Crystal	Space group	System	Functional	Remark	Surface energy γ [J/m^2]	lab value
KPF6	R-3, rhombohedral	(11-20) facet, 7.3 Å thick film	vdW-DF-cx	doubtful: it includes the strain energy of another functional's geometry	0.30	-
Ba2CaAg2S4	C2/m	(010) surface, 4.0 Å film	r2SCAN	-	0.51	-
TaPd8 intermetallic	I4/mmm, tetragonal	(100) facet, 8.2 Å thick film	EAM (force field)	-	1.62	-
WIr2In intermetallic	P4/mmm, tetragonal	(110) facet, 16.1 Å thick film	PBEsol	-	2.35	-
Sr2Ni3 intermetallic	Immm, orthorhombic	(100) facet, 8.4 Å thick film	HISS	doubtful: it includes the strain energy of another functional's geometry	0.78	-
Ag3Sn intermetallic	P6_3/mmc, hexagonal	(0001) facet, 7.1 Å thick film	LDA	doubtful: it includes the strain energy of another functional's geometry	0.97	-
MoIr4Cu3Al4 intermetallic	C2, monoclinic	(100) facet, 12.2 Å thick film	r2SCAN	-	2.25	-
CdO	P63/mmc	(0001) surface, 9.5 Å film	LDA	-	0.67	CdO (Fm-3m): mean surface energy = 0.5 J/m² (rough surface enthalpy from heat of dissolution of powder, heat of solution calorimetry)